Crystal  Space group  System  Method  Bader charge of O (one atom 1.2 Å from the defect's centre) [e]  Bader charge of O (one atom 2.1 Å from the defect's centre) [e]  Bader charge of O (one atom 2.3 Å from the defect's centre, the lower in value of 2 sorts there) [e]  Bader charge of O (one atom 2.3 Å from the defect's centre, the higher in value of 2 sorts there) [e]  Bader charge of O (one atom 2.4 Å from the defect's centre) [e]  Bader charge of O (one atom 3.1 Å from the defect's centre, the lower in value of 2 sorts there) [e]
alpha-quartz silica  P3221, no. 154  Ga replacing Si next to Mg replacing Si, charge -1  r2SCAN meta-GGA  -0.69  -0.89  -1.59  -1.49  -1.48  -1.60